First-principles data

At the PBEsol on HSE06 geometries level, a defect pair of Hf replacing Ga and Li replacing Ga in beta-gallia (C2/m) (charge +1, spin 1, on the Ga site with 4 O at a mean 1.84 Å and the Ga site with 6 O at a mean 2.00 Å, about C1 symmetry, nucleus: Ga with 6 O at 1.93 to 2.06 Å, 2.01 Å from the atom with the most spin) (remark: the isotropic part lacks core polarization) shows a ⁶⁹Ga isotropic hyperfine coupling of -37.0 MHz and a Ga-69 dipolar hyperfine constant A_dip (A∥ = A_iso + 2A_dip) of -0.47 MHz.

At the r²SCAN+rVV10 level, a single Fe adatom on clean MgO(100) shows a shortest interatomic distance to O at the top of the lowest hopping barrier of 2.31 Å, a transition-state height above the clean surface's topmost atom, for the lowest-barrier hop of 1.90 Å, a Bader charge at the saddle point for the most favorable hop of -0.05 e and a magnitude of the adatom's Hirshfeld magnetic moment (spin only) at the easiest hop's transition state of 3.83 μ_B.

At the ωB97X-D3(BJ) level, an intermediate of the gas-phase protolysis Rh(hfac)(CO)2 + N2H4 → Rh(NH2NH)(CO)2 + Hhfac (singlet, whose only reacting bonds are the old H-N and the new Rh-N; Hhfac: hexafluoroacetylacetone (enol), hfac: hexafluoroacetylacetonate) shows a S − S(separated reactants) at 298 K and 1 bar of -146.1 J/(mol K) and a Hirshfeld fragment charge (first reactant) of -0.35 e.

At the r²SCAN ΔSCF on r²SCAN+rVV10 geometries level, a Cl atom (in BCl2; bonded to B; one of 2 alike) of reacted BCl3 (split into BCl2 (on Si) and Cl (on Si)) on clean silicon (111) surface with its 2×2 adatom–rest-atom reconstruction (coverage 0.65 per nm²) (remark: not checked against measurements; the real surface's full reconstruction is left out; other products may be lower; less sure, as electrons probably drifted into a level that the hole pulls down) shows a ΔBE(Cl 2p3/2) vs. Cl bonded to B in BCl3(g) of -2.24 eV and a final-state relaxation contribution to the Cl 2p3/2 chemical shift from chlorine bonded to boron in the free BCl3 molecule of -2.09 eV.